Computed values

When the (11-20) surface of CoPt3 in R-3m (13.6 Å film) is calculated with r2SCAN, the electronic DOS in a window of about ±0.2 eV centered on the Fermi energy is 0.966 states/eV per atom, the near-EF spin polarization is -25.72 % and the largest local spin magnetic moment μ_spin is 2.309 Bohr magnetons.

When a (010)-oriented Co2Pt2Cu surface in Imm2 (7.2 Å film) is calculated with PBEsol, the electronic DOS in a window of about ±0.2 eV centered on the Fermi energy is 1.018 states/eV per atom, the near-EF spin polarization is -56.69 % and the largest local spin magnetic moment μ_spin is 1.961 Bohr magnetons.

When the (110) surface of BaPt2Sb2 in C2/m (4.8 Å film) is calculated with PBEsol, the electronic DOS in a window of about ±0.2 eV centered on the Fermi energy is 0.517 states/eV per atom.

When ordered CaCuAs0.5Sb0.5 in P-6m2 is calculated with PBEsol, the electronic DOS in a window of about ±0.2 eV centered on the Fermi energy is 0.197 states/eV per atom, the G_Hill is 39.92 GPa, the Young's modulus E in the Hill approximation is 98.99 GPa, the c11 is 155.8 GPa, the c12 is 55.41 GPa and the c13 is 32.69 GPa.

When a (100)-oriented Au2Sn surface in I4/mmm (13.0 Å film) is calculated with HSE06, the electronic DOS in a window of about ±0.2 eV centered on the Fermi energy is 0.270 states/eV per atom.

We ran r2SCAN+SOC on a (101)-oriented Rh3BSn surface in P4/mbm (10.2 Å film) and found that its electronic DOS in a window of about ±0.2 eV centered on the Fermi energy is 0.470 states/eV per atom.

We ran PBEsol on LaCuIn3 in I4mm and found that its electronic DOS in a window of about ±0.2 eV centered on the Fermi energy is 0.319 states/eV per atom.

When a (010) film of Al2BAs3 (about 11 Å thick (on the ordered crystal's own axes), with Sb for the outermost As) is calculated with PBEsol+D3, the electronic DOS in a window of about ±0.2 eV centered on the Fermi energy is 0.186 states/eV per atom.

When the (10-11) surface of RhPt4 in R-3m (9.5 Å film) is calculated with r2SCAN+SOC, the electronic DOS in a window of about ±0.2 eV centered on the Fermi energy is 1.608 states/eV per atom.

We ran PBEsol on the (001) surface of MgPd2 in Pnma (4.1 Å film) (remark: doubtful) and found that its electronic DOS in a window of about ±0.2 eV centered on the Fermi energy is 0.635 states/eV per atom.

We ran LDA on a (11-20)-oriented NiPt surface in P3m1 (5.3 Å film) and found that its electronic DOS in a window of about ±0.2 eV centered on the Fermi energy is 2.017 states/eV per atom, its near-EF spin polarization is -57.92 % and its largest local spin magnetic moment μ_spin is 0.902 Bohr magnetons.

We ran HSE12s on the (11-20) surface of Hf3ZrN3 in R3m (6.4 Å film) and found that its electronic DOS in a window of about ±0.2 eV centered on the Fermi energy is 0.482 states/eV per atom.

We ran MS1 on BaSrIrGa in R3m and found that its electronic DOS in a window of about ±0.2 eV centered on the Fermi energy is 0.783 states/eV per atom and its Fermi-surface average of vF is 2.706 10⁵ m/s.

We ran r2SCAN+D3(BJ)-ATM+SOC on a (100)-oriented Zr2Rh2In surface in P4/mbm (7.5 Å film) and found that its electronic DOS in a window of about ±0.2 eV centered on the Fermi energy is 0.600 states/eV per atom.

When the (0001) surface of Cu4Al in P-3m1 (20.3 Å film) is calculated with vdW-DF3-opt1, the electronic DOS in a window of about ±0.2 eV centered on the Fermi energy is 0.371 states/eV per atom.

When a (10-11)-oriented Ta3C2 surface in R-3c (9.0 Å film) is calculated with r2SCAN, the electronic DOS in a window of about ±0.2 eV centered on the Fermi energy is 0.520 states/eV per atom.

We ran HSE06 on a (10-10) thin film of ScZr8 (about 7 Å thick ({11-20} on the underlying hexagonal axes), with Ti for the outermost Zr) and found that its electronic DOS in a window of about ±0.2 eV centered on the Fermi energy is 0.506 states/eV per atom, its near-EF spin polarization is -8.44 % and its largest local spin magnetic moment μ_spin is 1.539 Bohr magnetons.

When a (10-10)-oriented Cr3Fe3GeAs2 surface in P-62m (10.2 Å film) is calculated with r2SCAN, the electronic DOS in a window of about ±0.2 eV centered on the Fermi energy is 0.492 states/eV per atom, the near-EF spin polarization is -14.66 % and the largest local spin magnetic moment μ_spin is 3.457 Bohr magnetons.

When a (100)-oriented V5GaAl2 surface in I4/mmm (5.5 Å film) is calculated with r2SCAN, the electronic DOS in a window of about ±0.2 eV centered on the Fermi energy is 0.887 states/eV per atom.

We ran HSE06 on a (11-20)-oriented NiCu2Al surface in R3m (5.2 Å film) and found that its electronic DOS in a window of about ±0.2 eV centered on the Fermi energy is 0.375 states/eV per atom.

We ran HSE06 on the (100) surface of YGe3 in Cmcm (10.0 Å film) and found that its electronic DOS in a window of about ±0.2 eV centered on the Fermi energy is 0.475 states/eV per atom.

We ran rVV10 on a (110)-oriented TiRhCoSn surface in F-43m (6.5 Å film) (remark: not the ground state) and found that its electronic DOS in a window of about ±0.2 eV centered on the Fermi energy is 0.639 states/eV per atom.

We ran r2SCAN+rVV10 on a (001)-oriented NiTi martensite surface (9.3 Å film) and found that its electronic DOS in a window of about ±0.2 eV centered on the Fermi energy is 0.596 states/eV per atom.

When a (010)-oriented ordered Zr0.5Ti0.5MoC2 surface in C2/m (6.2 Å film) is calculated with LDA, the electronic DOS in a window of about ±0.2 eV centered on the Fermi energy is 0.553 states/eV per atom.